rVV10 run on MnAlSi(110) surface (I4mm, No. 107), slab thickness = 4.2 Å finished: electron work function = 4.42 eV
r²SCAN run on Pt2GeBi (Pbcm), (010) surface, 10.9 Å film finished: mean density of states in a window of roughly ±0.2 eV centred on EF = 0.470 states/eV per atom
MS-B86bl run on FeAl6 (Cmcm), Na substituting for Al (site 2 of 3), 1 in 24 finished: mean density of states in a window of roughly ±0.4 eV centred on EF = 0.291 states/eV per atom
PET-OMAD-S (machine-learned potential) run on Hf4Nb2Al3C3 (C2/c) finished: E_f = -0.70 eV per atom
LDA run on HgPb₂Br₄ (C2/m, No. 12) finished: effective mass of electrons = 0.23 m_0
GGA-PBEsol run on ScTi3Co16Au4 (P-43m) finished: mean density of states in a window of roughly ±0.4 eV centred on EF = 1.260 states/eV per atom, spin polarisation in the vicinity of the Fermi level = -61.84 %, maximum atom-resolved spin moment = 1.391 μ_B, formation energy referenced to the F4̄3m phases of TiCo₄Au and ScCo₄Au = 1.036 meV/atom
r²SCAN run on W7Ag (Cmmm) finished: cell volume per atom = 16.0 Å^3/atom
mTASK run on layered LiNbO₂, W_Li, substitution level 1/8 (remark: doubtful: the moment doesn't fit the electron count, so bands are partly filled on this k-mesh) finished: computed widest band gap in the vicinity of the Fermi level = 0.289 eV, computed energy gap between occupied and unoccupied states = 0.000 eV
r²SCAN run on MoN (Pm3̄m, No. 221), O_N, substitution level 1/12 finished: unit-cell parameter a = 4.094 Å, mean distance between the dopant and its 4 nearest neighbours = 2.114 Å, change in cell volume per atom = 0.056 %
PET-MAD-S 1.6 (machine-learned potential) run on SrGe2I5Br (Cm) (remark: doubtful: it includes the strain energy of another functional's geometry) finished: E_f = -1.03 eV per atom
GGA-PBEsol run on Hf₂AlN(112̄0) surface (R3̄m, No. 166), slab thickness = 7.9 Å finished: E_surf = 2.16 J/m²
rigid-ion Morse (force field) run on LiNbO3-type MgSnO₃(112̄0) surface, slab thickness = 7.9 Å finished: E_surf = 2.00 J/m²